Computed values

tellurium (Te) (P3₁21, #152), (0001) surface, slab thickness = 6.0 Å / DFT-r2SCAN / mean nearest-neighbor separation: 3.115 Å / separation of the film's two opposite outermost atomic planes: 3.252 Å / minimum distance between any two atoms: 3.115 Å
V₂WSi₂ (P4/mbm, #127), (100) surface, slab thickness = 19.3 Å / DFT-r2SCAN / mean nearest-neighbor separation: 2.429 Å / separation of the film's two opposite outermost atomic planes: 18.03 Å / minimum distance between any two atoms: 2.363 Å
CaFeC, (100)-oriented film, about 12 Å thick, orientation given in the ordered crystal's axes, with strontium in place of the outermost calcium / DFT-PBEsol / mean nearest-neighbor separation: 2.191 Å / thickness t measured between outermost atomic centres: 10.64 Å / minimum distance d_min from a substitution site to any atom in the rest of the slab: 2.914 Å
CuAsSe₂, (100)-oriented film, about 8 Å thick, orientation given in the ordered crystal's axes, with antimony in place of the outermost arsenic / DFT-PBEsol / mean nearest-neighbor separation: 2.384 Å / thickness t measured between outermost atomic centres: 6.209 Å / minimum distance d_min from a substitution site to any atom in the rest of the slab: 2.545 Å
MgLu₂TiO₆ (P2₁/c, #14), (010) surface, slab thickness = 8.3 Å / DFT-HSE06 / mean nearest-neighbor separation: 1.974 Å / separation of the film's two opposite outermost atomic planes: 7.312 Å / minimum distance between any two atoms: 1.807 Å
Nb₄VRu (P4/mmm, #123), (110) surface, slab thickness = 11.2 Å / DFT-r2SCAN / mean nearest-neighbor separation: 2.668 Å / separation of the film's two opposite outermost atomic planes: 9.023 Å / minimum distance between any two atoms: 2.559 Å
Ir₄Rh₃ (I4/mmm, #139), (001) surface, slab thickness = 13.3 Å / DFT-r2SCAN / mean nearest-neighbor separation: 2.672 Å / separation of the film's two opposite outermost atomic planes: 11.34 Å / minimum distance between any two atoms: 2.648 Å
La₃MnGa₃Ge₂ (P-62m, #189), (10-10) surface, slab thickness = 12.4 Å / DFT-PBEsol (remark: not the ground state) / mean nearest-neighbor separation: 2.746 Å / separation of the film's two opposite outermost atomic planes: 11.07 Å / minimum distance between any two atoms: 2.659 Å
FeCoPI (Pmm2, #25), 2D slab, 3-layer stack / r2SCAN+rVV10 / mean nearest-neighbor separation: 2.228 Å / thickness t measured between outermost atomic centres: 13.48 Å / mean interlayer distance: 5.393 Å
Sc₂InS, (11-20)-oriented film, about 9 Å thick, orientation given in the ordered crystal's axes, with selenium in place of the outermost sulfur / DFT-PBEsol / mean nearest-neighbor separation: 2.596 Å / thickness t measured between outermost atomic centres: 7.858 Å / minimum distance d_min from a substitution site to any atom in the rest of the slab: 2.605 Å
YRhAu₂ (I4/mmm, #139), (100) surface, slab thickness = 8.0 Å / DFT-r2SCAN / mean nearest-neighbor separation: 2.781 Å / separation of the film's two opposite outermost atomic planes: 6.044 Å / minimum distance between any two atoms: 2.682 Å
La₅RuSn₂, (010)-oriented film, about 12 Å thick, orientation given in the ordered crystal's axes, with lutetium in place of the outermost lanthanum / DFT-PBEsol / mean nearest-neighbor separation: 2.923 Å / thickness t measured between outermost atomic centres: 10.46 Å / minimum distance d_min from a substitution site to any atom in the rest of the slab: 2.620 Å
Sc3SiSe, (100) film, about 15 Å thick (on the ordered crystal's own axes), with Ga for the outermost Sc / DFT-PBEsol / mean nearest-neighbor separation: 2.624 Å / thickness t measured between outermost atomic centres: 13.18 Å / minimum distance d_min from a substitution site to any atom in the rest of the slab: 2.431 Å
Mg₂CdTe₃ (Cc, #9), (010) surface, slab thickness = 20.5 Å / DFT-HSE06 / mean nearest-neighbor separation: 2.780 Å / separation of the film's two opposite outermost atomic planes: 18.71 Å / minimum distance between any two atoms: 2.727 Å
HfZrCoAs (P2₁/m, #11), (001) surface, slab thickness = 14.0 Å / DFT-r2SCAN / mean nearest-neighbor separation: 2.514 Å / separation of the film's two opposite outermost atomic planes: 12.48 Å / minimum distance between any two atoms: 2.427 Å
HgAsP (P3m1, #156), (11-20) surface, slab thickness = 7.0 Å / DFT-PBEsol / mean nearest-neighbor separation: 2.424 Å / separation of the film's two opposite outermost atomic planes: 5.580 Å / minimum distance between any two atoms: 2.309 Å